Si dangling bond (backed by three O) near the interface of SiO2 on Si(001) under 1.5% biaxial compression, 3.6 Å into the amorphous SiO2 from interface 2, total charge 0, reaction: Si• + H2 → Si-H + H
functional: r2SCAN+rVV10 + transition-state theory with a kT/h prefactor
remark: one path at one site in one model; the same calculation in HSE06 missed its lab check
log10 of the forward rate constant (s⁻¹) from the ZPE-corrected barrier at 125 °C: 8.6
log10 of the forward rate constant (s⁻¹) from the ZPE-corrected barrier at 400 °C: 10.6

a Si dangling bond (backed by three C) near the interface of nitrided SiO2 on the polar faces of 4H-SiC, 0.7 Å into the 4H-SiC from interface 1, the Si face, (0001), of 4H-SiC against nitrided SiO2, total charge 0, reaction: Si-H + HCl → Si-Cl + H2
functional: HISS + transition-state theory with a kT/h prefactor
remark: one path at one site in one model; not checked against measurements
log10 of the forward rate constant (s⁻¹) from the ZPE-corrected barrier at 125 °C: -3.5
log10 of the forward rate constant (s⁻¹) from the ZPE-corrected barrier at 400 °C: 3.4